## LuScZnIn (space group #139), -3% biaxial strain in the (110) plane
r2SCAN results
computed bandgap energy: 0.00 eV

## BaCa2Sb2 (space group P-3m1)
LDA results
computed bandgap energy: 1.16 eV

## Mg2Pb3S3Se2 (space group #166), -1% biaxial strain in the (10-10) plane
HSE06 results
computed bandgap energy: 1.00 eV

## WMo2Se2Te4 (space group P-6m2), -4.5% biaxial strain in the (0001) plane, other dimensions held
DD-PBE0 results
computed bandgap energy: 0.57 eV

## tetragonal BaO2 (space group I4/mmm), +1.2% shear strain between [001] and [110]
PBEsol results
computed bandgap energy: 2.06 eV

## CaGaAlSe2S2 (space group P21)
DD-r2SCANH results
computed bandgap energy: 2.96 eV

## ZrTa2C (space group P63/mmc), on the lattice of ZrW2C
r2SCAN results
computed bandgap energy: 0.00 eV

## ScMnAsO (space group #129), +0.5% biaxial strain in the (001) plane
r2SCAN results
computed bandgap energy: 0.00 eV

## LiSr2CuO4 (space group #123)
LDA (VWN) results
computed bandgap energy: 0.26 eV

## tetragonal AgInS2
HSE06 results
computed bandgap energy: 1.43 eV
measured: band gap = 1.9 eV (chalcopyrite, 298 K, low-temperature form)

## Li2AlIrO4 (space group #10), +2% biaxial strain in the (100) plane
HSE06 results
computed bandgap energy: 3.42 eV

## Cu2SiO3 (space group #36), +1.6% biaxial strain in the (100) plane, other dimensions held
CAM-B3LYP results
computed bandgap energy: 5.92 eV